PBEsol run on Li5Sn2 in R-3m, (0001) surface, 13.2 Å film finished: N(E) within ~0.2 eV of EF = 0.492 states/eV per atom
revPBE run on (010)-oriented ordered NiGe0.5Si0.5 surface in Pmc21, 5.6 Å film finished: N(E) within ~0.2 eV of EF = 0.652 states/eV per atom